Computed values

[r2SCAN + SOC] SrCoZn (Imma): magnetocrystalline anisotropy constant = 0.12 MJ/m³, magnetic anisotropy energy (MAE) = 0.044 meV per magnetic atom, anisotropy field = 1.3 T, κ (magnetic hardness) = 1.66, theoretical maximum energy product = 11 kJ/m³
[GW (G₀W₀@r2SCAN)] TbCuW2O8 (P-1) (remark: 4f levels left out): computed electronic band gap = 2.7 eV
[HSE06] IrSbS (Pbca), S-site As: (0/1+) charge transition level above the VBM = 0.45 eV, (0/1+) charge transition level below the CBM = 1.63 eV, (1-/0) charge transition level above the VBM = 0.48 eV, (1-/0) charge transition level below the CBM = 1.61 eV
[r2SCAN+rVV10] MgAl2Se4 on SnS: potential step due to the interface dipole = -0.143 eV
[r²SCAN] TmPtAl (Pnma): V_zz(Pt) = 33.4 ×10²¹ V/m², Pt quadrupolar asymmetry parameter η_Q = 0.54
[r2SCAN + SOC] CoPd2Se2 (Ibam): m_orb(Co) for M ∥ [−0.10 0.24 1] = 0.051 μB, m_orb(Pd) for M ∥ [−0.10 0.24 1] = 0.003 μB, m_orb(Co) for M ∥ [0.04 −0.93 1] = 0.040 μB, m_orb(Pd) for M ∥ [0.04 −0.93 1] = 0.003 μB
[r²SCAN] CaAu2Ga6 (P4/mmm): size of the Au NMR quadrupolar coupling C_Q = 319 MHz, position of the highest-frequency peak in the gold NQR spectrum = 160 MHz
[r²SCAN] DyPt2Si2 (I4/mmm): V_zz(Pt) = -3.81 ×10²¹ V/m², Pt quadrupolar asymmetry parameter η_Q = 0.00, V_zz(Si) = 0.13 ×10²¹ V/m², Si quadrupolar asymmetry parameter η_Q = 0.00
[r²SCAN] SrLaAu4 (Immm): V_zz(Au) = 28.3 ×10²¹ V/m², Au quadrupolar asymmetry parameter η_Q = 0.18, size of the Au NMR quadrupolar coupling C_Q = 375 MHz, position of the highest-frequency peak in the gold NQR spectrum = 188 MHz
[HSE06] melt-quenched amorphous In40O60, Ag at an interstitial site, avg. over sites (remark: this method missed its lab check; a learned potential made the glass; often inside a band): vertical level position in the gap measured from E_V, charge change +2 to +3 = -0.45 eV, vertical transition level (+2 → +3), depth below the conduction band minimum = 2.56 eV, vertical level position in the gap measured from E_V, charge change +2 to +1 = 2.18 eV, vertical transition level (+2 → +1), depth below the conduction band minimum = -0.06 eV, vertical level position in the gap measured from E_V, charge change +1 to +2 = -0.11 eV, vertical transition level (+1 → +2), depth below the conduction band minimum = 2.21 eV
[r2SCAN + SOC] PbBi4Te7 (P-3m1) (remark: The undoped crystal's own electrons and holes change the coefficient by 10 μV/K or more up to 10¹⁹ per cm³ at 300 K, up to 10²⁰ at 600 K and up to 10²⁰ at 900 K, and the second set's often at heavier doping and lower temperature too. Those values hang on the gap, and on giving electrons and holes the same relaxation time. r2SCAN usually makes a gap too narrow. HSE06 gives these bands a gap of 0.07 eV): undoped thermopower at 300 K with ∇T along a = 3 μV K⁻¹, undoped thermopower at 600 K with ∇T along a = 1 μV K⁻¹, undoped thermopower at 900 K with ∇T along a = -15 μV K⁻¹, intrinsic Seebeck coefficient along the c axis at 300 K = 306 μV K⁻¹
[r2SCAN with HSE06 band edges] K2LiAlH6 (R-3m), Al self-interstitial: (1+/3+) charge transition level above the VBM = 2.29 eV, (1+/3+) charge transition level below the CBM = 1.40 eV
[r2SCAN+rVV10 shifted to the HSE06 gap] C15H23NO5 (P1): constringence = 8.8
[r²SCAN] BaAuIn5 (P4/mmm), 197Au Mössbauer spectrum: nuclear quadrupole splitting of Au = 0.01 mm/s, V_zz(Au) = 0.107 ×10²¹ V/m², Au quadrupolar asymmetry parameter η_Q = 0.00
[HSE06] ordered Ga0.8Al0.2Sb (R3m), missing Al atom (remark: further charges may be stable): (1+/3+) charge transition level above the VBM = 0.10 eV, (1+/3+) charge transition level below the CBM = 0.86 eV
[r²SCAN] La2MnZrS6 (P2_1/c), neutral missing Zr atom, Zr-rich limit: defect formation energy (no ionic relaxation) = 8.72 eV